Simulation summary

a-SiO2 (4.1 OH/nm²), bis(cyclopentadienyl)dimethylhafnium adsorbed on a full inhibitor layer of (dimethylamino)trimethylsilane (bound by SiMe3(NMe2) + H* → SiC3H9* + C2H7N; 2.8 per nm²), less one molecule per cell,, 1.45 nm² cell / rev-vdW-DF2//r2SCAN+rVV10 (remark: not checked against measurements; one patch of a glass that a learned potential made; the slab has a lower form) / molecular adsorption energy, E(surface + molecule) − E(surface) − E(molecule) -0.70 eV
bare cobalt(0001), MoCl5 adsorbed on a full inhibitor layer of 3-hexyne (bound by hexyne → C6H9* + ½ H2; 3.4 per nm²), 1.47 nm² cell / optB88-vdW//r2SCAN+rVV10 (remark: not checked against measurements; the adsorbed precursor is ionized, so this holds only at about one per cell) / molecular adsorption energy, E(surface + molecule) − E(surface) − E(molecule) -1.62 eV
bare C54-TiSi2(001) slab, HfCl4 adsorbed on a full inhibitor layer of (dimethylamino)trimethylsilane (bound by SiMe3(NMe2) → SiC3H9* + C2H6N*; 1.3 per nm²), 1.57 nm² cell / rev-vdW-DF2//r2SCAN+rVV10 (remark: not checked against measurements; it binds more strongly between the inhibitors; the slab has a lower form) / molecular adsorption energy, E(surface + molecule) − E(surface) − E(molecule) -0.56 eV
β-Si3N4(0001) with 6.0 Cl and 6.0 NH per nm², Mo(CO)6 adsorbed, 1.50 nm² cell / HSE06-D3(BJ)//r2SCAN+rVV10 (remark: not checked against measurements) / molecular adsorption energy, E(surface + molecule) − E(surface) − E(molecule) -0.46 eV
bare (100) face of TiN, tricarbonyl(2,3-dimethylbutadiene)ruthenium adsorbed on a full inhibitor layer of acetic acid (bound by AcOH → C2H3O2* + ½ H2; 5.6 per nm²), 1.78 nm² cell / r2SCAN+rVV10 (remark: not checked against measurements; its electronic state is in doubt) / molecular adsorption energy, E(surface + molecule) − E(surface) − E(molecule) -0.46 eV
bare tungsten(110), trimethoxy(phenyl)silane adsorbed, 1.13 nm² cell / optB88-vdW//r2SCAN+rVV10 (remark: not checked against measurements; crowded by its periodic images) / molecular adsorption energy, E(surface + molecule) − E(surface) − E(molecule) -3.76 eV
bare copper(111), bis(ethylcyclopentadienyl)ruthenium adsorbed, 0.88 nm² cell / RPBE//r2SCAN+rVV10 (remark: not checked against measurements) / molecular adsorption energy, E(surface + molecule) − E(surface) − E(molecule) 0.53 eV
2×1-reconstructed Si(100) with both atoms of each dimer terminated by one H apiece, GeH4 adsorbed, 1.18 nm² cell / HSE06-D3(BJ)//r2SCAN+rVV10 (remark: not checked against measurements) / molecular adsorption energy, E(surface + molecule) − E(surface) − E(molecule) -0.29 eV
a-TiO2 (4.1 OH/nm²), bis(ethylcyclopentadienyl)ruthenium adsorbed on a full inhibitor layer of ethanol (bound by EtOH + OH* → C2H5O* + H2O; 4.1 per nm²), 1.46 nm² cell / r2SCAN+rVV10 (remark: not checked against measurements; one patch of a glass that a learned potential made) / molecular adsorption energy, E(surface + molecule) − E(surface) − E(molecule) -0.75 eV
a-Al2O3 (7.2 OH/nm²), H2O adsorbed on a full inhibitor layer of bis(dimethylamino)dimethylsilane (bound by SiMe2(NMe2)2 + H* → SiC4H12N* + C2H7N; 1.8 per nm²), 1.11 nm² cell / optB88-vdW//r2SCAN+rVV10 (remark: r2SCAN+rVV10 missed its lab check on layers' densities and losses; one patch of a glass that a learned potential made; the slab has a lower form) / molecular adsorption energy, E(surface + molecule) − E(surface) − E(molecule) -0.77 eV
hydroxylated m-ZrO2(-111) slab carrying 4.5 bridging OH per nm², MoO2Cl2 adsorbed on a full inhibitor layer of trimethoxy(propyl)silane (bound by Si(nPr)(OMe)3 + H* → SiC5H13O2* + CH4O; 2.3 per nm²), less one molecule per cell,, 1.33 nm² cell / r2SCAN+rVV10 (remark: not checked against measurements) / molecular adsorption energy, E(surface + molecule) − E(surface) − E(molecule) -2.51 eV
bare ruthenium(0001), tricarbonyl(trimethylenemethane)ruthenium adsorbed on a full inhibitor layer of 1-hexyne (bound by BuCCH → C6H9* + ½ H2; 6.3 per nm²), 1.57 nm² cell / r2SCAN+rVV10 (remark: not checked against measurements) / molecular adsorption energy, E(surface + molecule) − E(surface) − E(molecule) -0.38 eV